Simulation summary

## Mg3ZnSi4N8 in C2, monoclinic
evGW0@PBEsol results
calculated band gap: 4.76 eV

## Bi8O8TeS3 in C2/m, monoclinic
HSE06 results
calculated band gap: 0.84 eV

## Ti4InGeC2 (11-20) surface in P-6m2, hexagonal, 4.6 Å film
HISS results
calculated band gap: 0.00 eV

## Sc6HfTi3N8 in Cm, monoclinic
HSE06 results
calculated band gap: 0.00 eV